First-principles data

[r²SCAN] CaPd3V4O12 in Im-3: shear modulus = 104 GPa, Young's modulus = 271 GPa
[the study of adsorption in the RPA (on RPBE's orbitals and structures)] Cu3Au-type ScIr3 (111): energy of CO on one atom less that at its best other site, in the RPA = 0.13 eV
[r²SCAN] BaInP in Pnma: bulk modulus = 42 GPa
[r2SCAN+rVV10] Mg4CdSe5 (01-11) in P3m1 (remark: perhaps lowered by a distortion): surface energy = 0.66 J/m2